Simulation summary

When TiN(001)/a-HfO2/TiN(001) stack with an interstitial H (interface 1, 1.6 Å from the electrode's surface plane, 8.6×10¹³ /cm²) is calculated with DFT (PBEsol) (remark: one site in one model; includes a wider rearrangement of the stack; not checked against measurements), the E_form (EF = electrode Fermi level, μ referenced to molecular H2) is -0.51 eV.